YAu4In (No. 65) was studied in r²SCAN, where its 4d-projected local density of states at the Fermi level per eV per yttrium atom equals 0.64, its 5d-projected local density of states at the Fermi level per eV per gold atom equals 0.053, its 5s-projected local density of states at the Fermi level per eV per indium atom equals 0.087 and its 5p-projected local density of states at the Fermi level per eV per indium atom equals 0.35. Within r²SCAN, La2Pt4Ga3Sb (P-4m2) is found to have a 5d-projected local density of states at the Fermi level per eV per lanthanum atom of 0.74, a 4f-projected local density of states at the Fermi level per eV per lanthanum atom of 0.078, a 5d-projected local density of states at the Fermi level per eV per platinum atom of 0.29, a 4s-projected local density of states at the Fermi level per eV per gallium atom of 0.065, a 4p-projected local density of states at the Fermi level per eV per gallium atom of 0.47 and a 5s-projected local density of states at the Fermi level per eV per antimony atom of 0.052. Li3Pd2Sn (No. 70) was studied in r²SCAN, where its 4d-projected local density of states at the Fermi level per eV per palladium atom equals 0.18, its 5s-projected local density of states at the Fermi level per eV per tin atom equals 0.076 and its 5p-projected local density of states at the Fermi level per eV per tin atom equals 0.40. Ba5In2As (No. 140) was studied in r²SCAN, where its 5d-projected local density of states at the Fermi level per eV per barium atom equals 0.49, its 5s-projected local density of states at the Fermi level per eV per indium atom equals 0.023, its 5p-projected local density of states at the Fermi level per eV per indium atom equals 0.84, its 4s-projected local density of states at the Fermi level per eV per arsenic atom equals 0.006 and its 4p-projected local density of states at the Fermi level per eV per arsenic atom equals 0.061. Within r²SCAN, UPdSb (No. 194) is found to have a 6d-projected local density of states at the Fermi level per eV per uranium atom of 0.43, a 5f-projected local density of states at the Fermi level per eV per uranium atom of 0.53, a 4d-projected local density of states at the Fermi level per eV per palladium atom of 0.13, a 5s-projected local density of states at the Fermi level per eV per antimony atom of 0.005 and a 5p-projected local density of states at the Fermi level per eV per antimony atom of 0.078. Within r²SCAN, Co3ZnB2 (No. 12) is found to have a 3d-projected local density of states at the Fermi level per eV per cobalt atom of 0.52, a 3d-projected local density of states at the Fermi level per eV per zinc atom of 0.013 and a 2p-projected local density of states at the Fermi level per eV per boron atom of 0.090. Within r2SCAN+rVV10, MnHfTe4 (No. 10) is found to have a 3d-projected local density of states at the Fermi level per eV per manganese atom of 0.33, a 5d-projected local density of states at the Fermi level per eV per hafnium atom of 0.38, a 5s-projected local density of states at the Fermi level per eV per tellurium atom of 0.009 and a 5p-projected local density of states at the Fermi level per eV per tellurium atom of 0.46. Nb3WTe7Se (R3m) was studied in r2SCAN+rVV10, where its 4d-projected local density of states at the Fermi level per eV per niobium atom equals 0.80, its 5d-projected local density of states at the Fermi level per eV per tungsten atom equals 0.089, its 5s-projected local density of states at the Fermi level per eV per tellurium atom equals 0.006, its 5p-projected local density of states at the Fermi level per eV per tellurium atom equals 0.14 and its 4p-projected local density of states at the Fermi level per eV per selenium atom equals 0.060. In3Sn4Te8 (No. 12) was studied in r2SCAN+rVV10, where its 5s-projected local density of states at the Fermi level per eV per indium atom equals 0.23, its 5p-projected local density of states at the Fermi level per eV per indium atom equals 0.11, its 5s-projected local density of states at the Fermi level per eV per tin atom equals 0.19, its 5p-projected local density of states at the Fermi level per eV per tin atom equals 0.15, its 5s-projected local density of states at the Fermi level per eV per tellurium atom equals 0.014 and its 5p-projected local density of states at the Fermi level per eV per tellurium atom equals 0.34. CePt2GeSi (P4/nmm) was studied in r²SCAN, where its 5d-projected local density of states at the Fermi level per eV per cerium atom equals 0.58, its 4f-projected local density of states at the Fermi level per eV per cerium atom equals 0.86, its 5d-projected local density of states at the Fermi level per eV per platinum atom equals 0.32, its 4s-projected local density of states at the Fermi level per eV per germanium atom equals 0.088, its 4p-projected local density of states at the Fermi level per eV per germanium atom equals 0.24 and its 3p-projected local density of states at the Fermi level per eV per silicon atom equals 0.43. MnFeRh6 (No. 123) was studied in r²SCAN, where its 3d-projected local density of states at the Fermi level per eV per manganese atom equals 0.44, its 3d-projected local density of states at the Fermi level per eV per iron atom equals 0.38 and its 4d-projected local density of states at the Fermi level per eV per rhodium atom equals 0.91. Within r²SCAN, Sr2NiIn2 (No. 12) is found to have a 4d-projected local density of states at the Fermi level per eV per strontium atom of 0.41, a 3d-projected local density of states at the Fermi level per eV per nickel atom of 0.51, a 5s-projected local density of states at the Fermi level per eV per indium atom of 0.035 and a 5p-projected local density of states at the Fermi level per eV per indium atom of 0.60. Ce6PSe3S2 (No. 12) was studied in r²SCAN, where its 5d-projected local density of states at the Fermi level per eV per cerium atom equals 0.66, its 4f-projected local density of states at the Fermi level per eV per cerium atom equals 0.61, its 3p-projected local density of states at the Fermi level per eV per phosphorus atom equals 0.045, its 4p-projected local density of states at the Fermi level per eV per selenium atom equals 0.039 and its 3p-projected local density of states at the Fermi level per eV per sulfur atom equals 0.031. Na2MnScS4 (P2/m) was studied in r²SCAN, where its 3d-projected local density of states at the Fermi level per eV per manganese atom equals 0.42, its 3d-projected local density of states at the Fermi level per eV per scandium atom equals 0.039 and its 3p-projected local density of states at the Fermi level per eV per sulfur atom equals 0.22. Y4Zr2In3N3 (No. 15) was studied in r²SCAN, where its 4d-projected local density of states at the Fermi level per eV per yttrium atom equals 0.55, its 4d-projected local density of states at the Fermi level per eV per zirconium atom equals 0.80, its 5s-projected local density of states at the Fermi level per eV per indium atom equals 0.034, its 5p-projected local density of states at the Fermi level per eV per indium atom equals 0.34 and its 2p-projected local density of states at the Fermi level per eV per nitrogen atom equals 0.072. Ba2Ga3Al6 (P-62m) was studied in r²SCAN, where its 5d-projected local density of states at the Fermi level per eV per barium atom equals 0.42, its 4s-projected local density of states at the Fermi level per eV per gallium atom equals 0.058, its 4p-projected local density of states at the Fermi level per eV per gallium atom equals 0.17 and its 3p-projected local density of states at the Fermi level per eV per aluminum atom equals 0.17. Within r²SCAN, Ni4CuAl2 (No. 11) is found to have a 3d-projected local density of states at the Fermi level per eV per nickel atom of 0.65, a 3d-projected local density of states at the Fermi level per eV per copper atom of 0.12 and a 3p-projected local density of states at the Fermi level per eV per aluminum atom of 0.27. Within r²SCAN, Mg2PtIn (No. 194) is found to have a 5d-projected local density of states at the Fermi level per eV per platinum atom of 0.15, a 5s-projected local density of states at the Fermi level per eV per indium atom of 0.057 and a 5p-projected local density of states at the Fermi level per eV per indium atom of 0.60. Hf3Mo3AsP2 (No. 189) was studied in r²SCAN, where its 5d-projected local density of states at the Fermi level per eV per hafnium atom equals 0.23, its 4d-projected local density of states at the Fermi level per eV per molybdenum atom equals 0.73, its 4s-projected local density of states at the Fermi level per eV per arsenic atom equals 0.017, its 4p-projected local density of states at the Fermi level per eV per arsenic atom equals 0.050 and its 3p-projected local density of states at the Fermi level per eV per phosphorus atom equals 0.096. ScGeO (No. 129) was studied in r²SCAN, where its 3d-projected local density of states at the Fermi level per eV per scandium atom equals 0.13, its 4s-projected local density of states at the Fermi level per eV per germanium atom equals 0.046, its 4p-projected local density of states at the Fermi level per eV per germanium atom equals 0.32 and its 2p-projected local density of states at the Fermi level per eV per oxygen atom equals 0.017. LaTaAsO (No. 129) was studied in r²SCAN, where its 5d-projected local density of states at the Fermi level per eV per lanthanum atom equals 0.088, its 4f-projected local density of states at the Fermi level per eV per lanthanum atom equals 0.037, its 5d-projected local density of states at the Fermi level per eV per tantalum atom equals 1.16, its 4s-projected local density of states at the Fermi level per eV per arsenic atom equals 0.021, its 4p-projected local density of states at the Fermi level per eV per arsenic atom equals 0.30 and its 2p-projected local density of states at the Fermi level per eV per oxygen atom equals 0.051. TiW7 (Im-3m) was studied in r²SCAN, where its 3d-projected local density of states at the Fermi level per eV per titanium atom equals 0.30 and its 5d-projected local density of states at the Fermi level per eV per tungsten atom equals 0.23. Within r²SCAN, Sc3MgHf (No. 11) is found to have a 3d-projected local density of states at the Fermi level per eV per scandium atom of 0.99 and a 5d-projected local density of states at the Fermi level per eV per hafnium atom of 1.06. Au4In2Ga (No. 63) was studied in r²SCAN, where its 5d-projected local density of states at the Fermi level per eV per gold atom equals 0.073, its 5s-projected local density of states at the Fermi level per eV per indium atom equals 0.12, its 5p-projected local density of states at the Fermi level per eV per indium atom equals 0.41, its 4s-projected local density of states at the Fermi level per eV per gallium atom equals 0.072 and its 4p-projected local density of states at the Fermi level per eV per gallium atom equals 0.44. CaPt2GaAl (I-4m2) was studied in r²SCAN, where its 3d-projected local density of states at the Fermi level per eV per calcium atom equals 0.31, its 5d-projected local density of states at the Fermi level per eV per platinum atom equals 0.23, its 4s-projected local density of states at the Fermi level per eV per gallium atom equals 0.070, its 4p-projected local density of states at the Fermi level per eV per gallium atom equals 0.39 and its 3p-projected local density of states at the Fermi level per eV per aluminum atom equals 0.37. Within r²SCAN, Hf2Rh (No. 139) is found to have a 5d-projected local density of states at the Fermi level per eV per hafnium atom of 0.55 and a 4d-projected local density of states at the Fermi level per eV per rhodium atom of 0.62. ScPd6Au5 (No. 71) was studied in r²SCAN, where its 3d-projected local density of states at the Fermi level per eV per scandium atom equals 0.25, its 4d-projected local density of states at the Fermi level per eV per palladium atom equals 0.21 and its 5d-projected local density of states at the Fermi level per eV per gold atom equals 0.094. Zn6As5 (No. 167) was studied in r²SCAN, where its 3d-projected local density of states at the Fermi level per eV per zinc atom equals 0.027, its 4s-projected local density of states at the Fermi level per eV per arsenic atom equals 0.006 and its 4p-projected local density of states at the Fermi level per eV per arsenic atom equals 0.74. Within r²SCAN, NbNiPt5 (No. 123) is found to have a 4d-projected local density of states at the Fermi level per eV per niobium atom of 0.41, a 3d-projected local density of states at the Fermi level per eV per nickel atom of 1.03 and a 5d-projected local density of states at the Fermi level per eV per platinum atom of 0.48. Within r²SCAN, Ni12CuSb3 (No. 123) is found to have a 3d-projected local density of states at the Fermi level per eV per nickel atom of 0.43, a 3d-projected local density of states at the Fermi level per eV per copper atom of 0.15, a 5s-projected local density of states at the Fermi level per eV per antimony atom of 0.017 and a 5p-projected local density of states at the Fermi level per eV per antimony atom of 0.19. Within r²SCAN, Ba4GaO (No. 11) is found to have a 5d-projected local density of states at the Fermi level per eV per barium atom of 0.44, a 4s-projected local density of states at the Fermi level per eV per gallium atom of 0.019, a 4p-projected local density of states at the Fermi level per eV per gallium atom of 1.05 and a 2p-projected local density of states at the Fermi level per eV per oxygen atom of 0.028. Within r²SCAN, BaMg2Ru2O7 (I4/mmm) is found to have a 5d-projected local density of states at the Fermi level per eV per barium atom of 0.011, a 4d-projected local density of states at the Fermi level per eV per ruthenium atom of 0.61 and a 2p-projected local density of states at the Fermi level per eV per oxygen atom of 0.077.